First-principles data

r²SCAN gives radium replacing cesium (Ra(Cs)) (site 2 of 2) in CsFeF4 (space group P4/nmm) (1 in 4) (remark: not the ground state; doubtful: the cell's symmetry or starting geometry may have kept it from a lower structure) a calculated widest gap in the density of states around E_F of 1.374 eV and a calculated energy of the lowest unoccupied state relative to the highest occupied state of 0.000 eV.
PET-OMat-S (machine-learned potential) gives a Fe4PtNi3(11-20) slab (space group R3m) (3.8 Å film) a surface formation energy of 2.17 J/m^2.
PBEsol predicts that the (11-20) surface of SiSn (space group P63mc) (6.3 Å film, hydrogen-capped) has an ionization energy of 5.04 eV.
PET-OMat-S (machine-learned potential) predicts that Ir3Co5 (space group I-4m2) has a cell volume per atom of 12.2 Å³ per atom.
HISS predicts that a MgTiN2(11-20) slab (space group R-3m) (7.5 Å film) has a calculated band-gap energy of 2.12 eV.
r2SCAN+D3(BJ) predicts that neutral copper in an interstitial position (Cu(i)) in LuF3 (space group Pm-3m) (32-atom cell) has a net spin magnetization integrated over the cell of 1 μ_B and a largest atomic spin magnetic moment of 0.559 μ_B.
r2SCAN+SOC predicts that germanium replacing nitrogen (Ge(N)) in layered hexagonal MgMoN2 (1 in 16) has a calculated widest gap in the density of states around E_F of 0.206 eV and a calculated energy of the lowest unoccupied state relative to the highest occupied state of 0.000 eV.
r²SCAN gives nickel replacing palladium (Ni(Pd)) (4-fold site) in Sc2IrPd3Si4 (space group C222) (1 in 9) a substitution energy E_sub of -0.01 eV.
PBEsol gives AgAlSiTe2Se2 (space group C2) an effective mass of electrons of 0.52 m_e.
PBEsol predicts that Ba3Mg6Pt3AgAu2 (space group Fmm2) has a N(E) within ~0.4 eV of E_F of 0.427 states/eV per atom and an energy of mixing ΔE_mix (reference states: BaMg2PtAu and BaMg2PtAg, both in space group I4mm) of 0.102 meV atom⁻¹.
PET-OMat-S (machine-learned potential) predicts that Mn3FeZn2Al2 (space group Fmmm) has a transverse acoustic velocity v_T in polycrystalline form of 3.270 km s⁻¹ and a Debye temperature from elastic wave velocities of 458.1 K.
HSE06 gives Cl substituting for O (next to 1 Co, 1 Cu and 2 Ni) in CuCoNiO4 (space group Imma) (1 in 16) (remark: doubtful: it includes the strain energy of another functional's geometry) a substitution energy E_sub of -1.39 eV.